Ru$_{3}$O$_{8}$ (R3) was studied in r2SCAN (remark: the magnetic order is undecided), where its largest atomic moment equals 0.65 μB, its magnetisation equals 0.00 T, its size of the spin polarisation at Fermi level equals 0.00 % and its lead of parallel spins over the best other order equals -37 meV per magnetic atom. Within r2SCAN, Tl2WSe4 (Pnma) is found to have a magnetic moment of 0.00 μB/atom. Within HSE06, Ag$_{2}$Cu$_{3}$O$_{6}$ (P$\bar{1}$) is found to have a calculated band gap of 0.75 eV. Within r2SCAN, Al4TaNb3O16 (P2) is found to have a density of 5.68 g/cm³ and a cohesive energy of 6.74 eV/atom.